According to ωB97M-V//ωB97X-D3(BJ), gaseous TeO2F (name: fluorodioxotellurium) has a proportion of O 2p character in the extra electron's orbital in the optimised anion structure of 75 %, a proportion of Te 5s character in the extra electron's orbital in the optimised anion structure of 9 %, a proportion of Te 5p character in the extra electron's orbital in the optimised anion structure of 8 %, a share of the attached electron's orbital in the relaxed anion not accounted for by the isolated atoms' occupied shells of 5 % and a root-mean-square radius of the excess electron's orbital at the optimized anion geometry of 1.8 angstrom.

At the ωB97M-V//ωB97X-D3(BJ) level, gaseous Pb(OH)3 (name: trihydroxolead) shows a proportion of O 2p character in the extra electron's orbital in the optimised anion structure of 56 %, a proportion of Pb 6s character in the extra electron's orbital in the optimised anion structure of 21 %, a proportion of Pb 6p character in the extra electron's orbital in the optimised anion structure of 18 % and a root-mean-square radius of the excess electron's orbital at the optimized anion geometry of 2.1 angstrom.

According to ωB97M-V//ωB97X-D3(BJ), gaseous AsO(OH)2 (name: dihydroxooxoarsenic) has a proportion of O 2p character in the extra electron's orbital in the optimised anion structure of 73 %, a proportion of As 4p character in the extra electron's orbital in the optimised anion structure of 11 %, a proportion of As 4s character in the extra electron's orbital in the optimised anion structure of 9 % and a root-mean-square radius of the excess electron's orbital at the optimized anion geometry of 1.7 angstrom.

According to ωB97M-V//ωB97X-D3(BJ), gaseous SO2(OH) (name: hydroxodioxosulfur) has a proportion of O 2p character in the extra electron's orbital in the optimised anion structure of 63 %, a proportion of S 3p character in the extra electron's orbital in the optimised anion structure of 16 %, a proportion of S 3s character in the extra electron's orbital in the optimised anion structure of 12 %, a share of the attached electron's orbital in the relaxed anion not accounted for by the isolated atoms' occupied shells of 6 % and a root-mean-square radius of the excess electron's orbital at the optimized anion geometry of 1.6 angstrom.

At the ωB97M-V//ωB97X-D3(BJ) level, gaseous RhO3 (name: rhodium trioxide) shows a proportion of O 2p character in the extra electron's orbital in the optimised anion structure of 71 %, a proportion of Rh 4d character in the extra electron's orbital in the optimised anion structure of 28 % and a root-mean-square radius of the excess electron's orbital at the optimized anion geometry of 1.3 angstrom.